Calculations on surface-bound (CH$_{3}$)$_{3}$CN on the (321) facet of molybdenum (periodic surface cell of 1.11 square nanometres) with rev-vdW-DF2 yield a WF at 3.6 per nm² of 3.31 eV, an average Bader charge per adsorbate at a coverage of 3.6 nm⁻² of -0.94 e, a WF at 4.5 per nm² of 3.17 eV and an average Bader charge per adsorbate at a coverage of 4.5 nm⁻² of -0.94 e.
Calculations on an adlayer of cymene on Ru(0001) (1.59 nm² cell, cymene: p-cymene) with rev-vdW-DF2 (remark: a forced packing, past saturation) yield a WF at 2.5 per nm² of 3.06 eV and an average Bader charge per adsorbate at a coverage of 2.5 nm⁻² of -0.56 e.
Calculations on a freestanding (100) thin film (t = 1.24 nm) of cubic gold (Au) (Fm-3m) (6-layer slab) with RPBE on rescaled r2SCAN geometries (remark: this method missed its lab check on elements' work functions) yield a Φ of 4.91 eV.
With RPBE on rescaled r2SCAN geometries, we obtain for a freestanding (110) thin film (t = 0.2 nm) of cubic nickel monoaluminide (NiAl) (Pm-3m) (1-atom-thick layer) (remark: this method missed its lab check on elements' work functions) a Φ of 4.59 eV.
Calculations on adsorbed layer of F atoms on Si-terminated Mo$_{3}$Si(110) (periodic surface cell of 1.35 square nanometres) with rev-vdW-DF2 (remark: the surface itself rearranges) yield a WF at 8.9 per nm² of 6.55 eV, an average Bader charge per adsorbate at a coverage of 8.9 nm⁻² of -0.82 e, a WF at 11.8 per nm² of 6.38 eV, an average Bader charge per adsorbate at a coverage of 11.8 nm⁻² of -0.82 e, a WF at 14.8 per nm² of 6.29 eV and an average Bader charge per adsorbate at a coverage of 14.8 nm⁻² of -0.83 e.
Calculations on NO on γ-phase TiAl(110) with Al termination (periodic surface cell of 1.37 square nanometres) with rev-vdW-DF2 (remark: at best metastable in rev-vdW-DF2) yield a WF at 4.4 per nm² of 5.50 eV, an average Bader charge per adsorbate at a coverage of 4.4 nm⁻² of -2.20 e, a WF at 9.5 per nm² of 5.90 eV and an average Bader charge per adsorbate at a coverage of 9.5 nm⁻² of -1.92 e.
With rev-vdW-DF2, we obtain for surface-bound HCOO on the (111) facet of copper (periodic surface cell of 0.9 square nanometres) a WF at 1.1 per nm² of 4.88 eV, an average Bader charge per adsorbate at a coverage of 1.1 nm⁻² of -0.63 e, a WF at 2.2 per nm² of 4.78 eV, an average Bader charge per adsorbate at a coverage of 2.2 nm⁻² of -0.62 e, a WF at 3.3 per nm² of 4.72 eV and an average Bader charge per adsorbate at a coverage of 3.3 nm⁻² of -0.62 e.
Calculations on a freestanding (100) thin film (t = 0.44 nm) of cubic cobalt disilicide (CoSi$_{2}$) (Fm-3m) (3 atomic planes, top and bottom surfaces terminated by silicon) with DFT-r2SCAN (remark: this method missed its lab check on elements' work functions) yield a Φ of 4.68 eV.
Calculations on a freestanding (110) thin film (t = 2.24 nm) of cubic tungsten (W) (Im-3m) (10-layer slab) with PBEsol on rescaled r2SCAN geometries (remark: this method missed its lab check on elements' work functions) yield a Φ of 4.89 eV.
Calculations on Cl-adsorbed NiSi(010) (14.2 atoms/nm² on the bare surface, Pnma setting with b shortest) (in-plane supercell area: 1.13 nm2) with rev-vdW-DF2//r2SCAN+rVV10 (remark: a rebuilt layer, which a real surface needn't reach; the starting surface has a lower form) yield a surface work function of 4.79 eV and a work-function difference, modified minus unmodified surface of -0.08 eV.
Calculations on a free-standing 0.4 nm thick (100) film of Al (Fm-3m) (2 atomic layers) with RPBE on rescaled r2SCAN geometries (remark: this method missed its lab check on elements' work functions) yield a Φ of 4.36 eV.
With r2SCAN+rVV10, we obtain for RuAl(110) slab, initially bare, with Cl surface coverage of 8.0 atoms per square nanometre (in-plane supercell area: 1.00 nm2) (remark: r2SCAN+rVV10's magnetism here may be an artefact; this method missed its lab check on level shifts) a surface work function of 4.94 eV and a work-function difference, modified minus unmodified surface of 0.11 eV.
Calculations on an adlayer of Cp on Rh(211) (periodic surface cell of 1.78 square nanometres) with rev-vdW-DF2 yield a WF at 2.2 per nm² of 3.97 eV, an average Bader charge per adsorbate at a coverage of 2.2 nm⁻² of -0.23 e, a WF at 2.8 per nm² of 3.84 eV, an average Bader charge per adsorbate at a coverage of 2.8 nm⁻² of -0.27 e, a WF at 3.4 per nm² of 3.78 eV and an average Bader charge per adsorbate at a coverage of 3.4 nm⁻² of -0.28 e.
With rev-vdW-DF2, we obtain for an adlayer of C$_{6}$H$_{6}$ on Si-terminated TiSi$_{2}$(111) in the C54 phase (periodic surface cell of 1.82 square nanometres) (remark: at best metastable in rev-vdW-DF2; lies above a mixture of thinner and denser layers in rev-vdW-DF2) a WF at 2.8 per nm² of 4.28 eV and an average Bader charge per adsorbate at a coverage of 2.8 nm⁻² of -0.27 e.
With rev-vdW-DF2, we obtain for surface-bound CN on the (211) facet of iridium (periodic surface cell of 1.09 square nanometres) a WF at 9.1 per nm² of 7.93 eV, an average Bader charge per adsorbate at a coverage of 9.1 nm⁻² of -0.47 e, a WF at 11.0 per nm² of 8.53 eV and an average Bader charge per adsorbate at a coverage of 11.0 nm⁻² of -0.37 e.
Calculations on bare Pd(111) (0.79 nm² cell) with rev-vdW-DF2//r2SCAN+rVV10 (remark: r2SCAN+rVV10's magnetism here may be an artefact) yield a surface work function of 5.50 eV.